Calculated properties

[PET-OMAD-S+D3(BJ) (machine-learned potential)] ZrGeO4 [I41/a], (001) surface, 7.9 Å film: surface energy = 1.46 J/m²
[MACE-MPA-0 (machine-learned potential)] Sn4S5Te2Se [Cm, #8]: bulk modulus = 32 GPa
[DFT-r2SCAN] C15 HfW2 [Fd-3m]: density of states within about 0.4 eV of the Fermi level = 0.408 states/eV per atom
[DFT-PBEsol] Cd6Se3TeS2 [Cm, #8]: mean distance from Te to its 4 nearest neighbours = 2.787 Å, mean distance from S to its 4 nearest neighbours = 2.541 Å
[DFT-r2SCAN] Ga3InAs2Sb2 [P3m1, #156], Sn(As) defect (next to 4 Ga), 12.5% Sn-doped, under +1.6% (0001) epitaxial strain: calculated gap between filled and empty levels = 0.000 eV
[PET-OMAD-S (machine-learned potential)] Pb2Si4C5Ge [Cm, #8]: shear modulus (Hill average) = 29.05 GPa, Young's modulus (Hill average) = 75.22 GPa, highest zone-centre vibration of the computed cell = 979.5 cm⁻¹, Poisson's ratio (Hill average) = 0.295, longitudinal speed of sound in a polycrystal = 4.365 km/s, transverse speed of sound in a polycrystal = 2.356 km/s
[DFT-HSE06] SnGe4STe4 [R3m, #160], (11-20) slab, slab thickness = 4.2 Å: calculated band gap = 1.12 eV
[DFT (LDA)] CsKSiF6 [F-43m], (110) surface, 9.1 Å film: ionization potential = 8.13 eV
[HSE06@PBE] Ga2BaAs2 [P21/c, #14], (010) slab, slab thickness = 14.8 Å: electron affinity = 2.40 eV
[DFT (LDA)] NbScSrBaO6 [P4/nmm, #129]: calculated band gap = 0.58 eV
[r2SCAN+D4] Cu8O2SeS [F-43m, #216]: hole mass (harmonic mean over directions) = 0.461 m_e, highest zone-centre vibration of the computed cell = 644.0 cm⁻¹
[DFT-PBEsol] WMoO4, sheet: energy of formation = -2.02 eV per atom
[DFT-HSE06] AlGaInSb3 [P3m1, #156], Vac(Sb)^{0} defect (next to 1 Al and 3 In), supercell of 24 atoms (remark: doubtful: the step to a band edge, which was taken from another method's bands, may not hold here): calculated gap between filled and empty levels = 0.000 eV
[PET-OMat-S+D3(BJ) (machine-learned potential)] MoSSe [P-3m1, #164], Sb(Mo) defect, biaxially strained by -3% in the ordered crystal's own (0001) plane, 1 out of 8: substitution energy = 5.51 eV
[DFT-PBE] PdNiTe4 [C2/m]: energy of formation = -0.28 eV per atom
[DFT-PBEsol] Pt2MoSi3 [Pmc21, #26], Zn(Si) defect (next to 1 Mo, 5 Pt and 2 Si), site fraction 1/12: lattice constant a = 3.470 Å, lattice constant b = 9.209 Å, lattice constant c = 5.474 Å, mean distance from the doped site to its 8 nearest neighbours = 2.623 Å, change in volume per atom = 0.259 %
[HSE06@PBE] ordered Ge0.5Si0.5O2 [P-421m, #113], (100) slab, slab thickness = 8.6 Å: calculated band gap = 4.87 eV
[DFT-PBE] Heusler MnCo2Ti [Fm-3m, #225], (110) slab, slab thickness = 6.2 Å (remark: doubtful): mean distance to the nearest neighbour = 2.462 Å, distance between the film's outermost nuclei = 4.243 Å, shortest distance between two atoms = 2.401 Å
[PBE0] Ba2CsPI2 [P-6m2, #187]: calculated widest gap near the Fermi level = 2.469 eV, calculated gap between filled and empty levels = 2.469 eV
[DFT-PBEsol] WB4 [Immm, #71], Vac(B)^{0} defect, +1.5% biaxial strain in the (001) plane, 40-atom supercell: density of states within about 0.4 eV of the Fermi level = 0.185 states/eV per atom
[DFT-PBE] Sn2GaY2As [Amm2, #38], (010) slab, slab thickness = 8.8 Å: work function = 3.73 eV
[r2SCAN+D4] Cd5S2SeTe2 [Cm, #8], Li(i)^{0} defect, 30-atom supercell, referenced to the pure elements (remark: doubtful: it includes the strain energy of another functional's geometry): defect formation energy = -0.36 eV
[PET-OMat-S (machine-learned potential)] Ga2AlAs3 [P3m1, #156], (11-20) slab, slab thickness = 10.0 Å: surface energy = 0.60 J/m²
[DFT (LDA)] FeTi, (110)-oriented film, thickness ~8 Å, Os replacing the outermost Fe atoms: density of states within about 0.2 eV of the Fermi level = 0.864 states/eV per atom